When trigonal Nb3 Sn1 V8 in P3m1, trigonal is calculated with r²SCAN, the electric field gradient V$_{zz}$ at Sn is 1.12 ×10²¹ V/m² and the electric field gradient asymmetry η at the tin nucleus is 0.00.

We ran r²SCAN on hexagonal Al3 Au1 Cu2 Zr3 in P$\bar{6}$2m, hexagonal and found that its electric field gradient V$_{zz}$ at Zr is -8.66 ×10²¹ V/m², its electric field gradient asymmetry η at the zirconium nucleus is 0.57, its magnitude of the Zr quadrupole coupling constant is 36.9 MHz, its maximum zirconium nuclear quadrupole resonance (NQR) frequency is 10.5 MHz, its electric field gradient V$_{zz}$ at Cu is -3.66 ×10²¹ V/m² and its electric field gradient asymmetry η at the copper nucleus is 0.00.

When rhombohedral Cu1 Hf4 N3 in R$\bar{3}$m, rhombohedral is calculated with r²SCAN, the electric field gradient V$_{zz}$ at Cu is -4.43 ×10²¹ V/m², the electric field gradient asymmetry η at the copper nucleus is 0.00, the magnitude of the Cu quadrupole coupling constant is 23.6 MHz and the maximum copper nuclear quadrupole resonance (NQR) frequency is 11.8 MHz.

When monoclinic Ag2 F8 In1 La1 in P2/m, monoclinic is calculated with r²SCAN, the electric field gradient V$_{zz}$ at In is 8.21 ×10²¹ V/m², the electric field gradient asymmetry η at the indium nucleus is 0.07, the magnitude of the In quadrupole coupling constant is 153 MHz and the maximum indium nuclear quadrupole resonance (NQR) frequency is 25.5 MHz.